First-principles data

With TASK on r²SCAN geometries, we obtain for the 3C polytype of SiC (F-43m) with oxygen substituting for 6.25% of the silicon at a dopant density of 3.0×10²¹ cm⁻³ (periodic neutral dopants on C2v sites, pristine r2SCAN cell, no SOC) (remark: not checked against measurements) a calculated mean in-gap impurity-band position ⟨EIB⟩ − E_VBM (minority spin) of 1.87 eV, a calculated bottom of the dopant-induced minority-spin band in the bandgap, referenced to the top of the valence band of 1.56 eV, a calculated upper edge of the minority-spin impurity band in the gap, measured from the valence band maximum of 2.06 eV, a minority-spin in-gap impurity band filling of 0.0 %, a weight of the minority-spin in-gap impurity states on the O site of 9 % and a weight on the first coordination shell of O of the minority-spin impurity band (IB) within the bandgap of 46 %.
Calculations on bulk AlP (F-43m) in which 3.12% of the phosphorus sites are occupied by germanium (impurity density 7.6×10²⁰ cm⁻³) (without spin-orbit coupling, r2SCAN cell size and shape kept as before doping, periodically spaced neutral dopants, local point group -43m) with TASK on r²SCAN geometries (remark: not checked against measurements; another form is close in energy, and other methods may prefer it; its carriers are neither clearly free nor bound; the valence band edge is ill-defined) yield a calculated mean in-gap impurity-band position ⟨EIB⟩ − E_VBM (minority spin) of 0.30 eV, a calculated bottom of the dopant-induced minority-spin band in the bandgap, referenced to the top of the valence band of 0.03 eV, a calculated upper edge of the minority-spin impurity band in the gap, measured from the valence band maximum of 0.47 eV, a minority-spin in-gap impurity band filling of 67 %, a weight of the minority-spin in-gap impurity states on the Ge site of 34 % and a weight on the first coordination shell of Ge of the minority-spin impurity band (IB) within the bandgap of 15 %.
Calculations on heavily doped Si (Fd-3m) with Cd substituting for 1.56% of the host atoms (7.7×10²⁰ cm⁻³) (non-SOC calculation, ordered array of neutral impurities, host at its undoped r2SCAN lattice constants) with r²SCAN (remark: not checked against measurements; its carriers are neither clearly free nor bound; the valence band edge is ill-defined) yield a calculated mean in-gap impurity-band position ⟨EIB⟩ − E_VBM (minority spin) of 0.28 eV, a calculated bottom of the dopant-induced minority-spin band in the bandgap, referenced to the top of the valence band of 0.11 eV, a calculated upper edge of the minority-spin impurity band in the gap, measured from the valence band maximum of 0.51 eV, a minority-spin in-gap impurity band filling of 18 %, a weight of the minority-spin in-gap impurity states on the Cd site of 18 % and a weight on the first coordination shell of Cd of the minority-spin impurity band (IB) within the bandgap of 29 %.
With r²SCAN, we obtain for cubic BN (F-43m) with C on 1.56% of the N sites (1.3×10²¹ cm⁻³) (periodic array of neutral dopants, at the undoped r2SCAN lattice, site symmetry 3m, no spin-orbit coupling) (remark: not checked against measurements; another form is close in energy, and other methods may prefer it) a calculated mean in-gap impurity-band position ⟨EIB⟩ − E_VBM (minority spin) of 0.58 eV, a calculated bottom of the dopant-induced minority-spin band in the bandgap, referenced to the top of the valence band of 0.30 eV, a calculated upper edge of the minority-spin impurity band in the gap, measured from the valence band maximum of 0.82 eV, a minority-spin in-gap impurity band filling of 0.0 %, a weight of the minority-spin in-gap impurity states on the C site of 25 % and a weight on the first coordination shell of C of the minority-spin impurity band (IB) within the bandgap of 20 %.
Calculations on N-site-doped AlN (P63mc, [Se]/([Se]+[N]) = 6.25%, N_Se = 3.0×10²¹ cm⁻³) (non-SOC calculation, ordered array of neutral impurities, host at its undoped r2SCAN lattice constants) with LAK on r²SCAN geometries (remark: not checked against measurements; the structure may be peculiar to so small a cell) yield a calculated mean in-gap impurity-band position ⟨EIB⟩ − E_VBM (minority spin) of 0.19 eV, a calculated bottom of the dopant-induced minority-spin band in the bandgap, referenced to the top of the valence band of -0.26 eV, a calculated upper edge of the minority-spin impurity band in the gap, measured from the valence band maximum of 0.55 eV, a minority-spin in-gap impurity band filling of 100 %, a weight of the minority-spin in-gap impurity states on the Se site of 34 % and a weight on the first coordination shell of Se of the minority-spin impurity band (IB) within the bandgap of 11 %.